{"formula": "Cr2VS4", "sg": "C2/m", "xc": "DFT-r2SCAN", "maximum on-site magnetic moment [Bohr magnetons]": 2.61, "net magnetization [T]": 0.00, "E(lowest non-FM order) − E(FM) [meV per magnetic atom]": -101}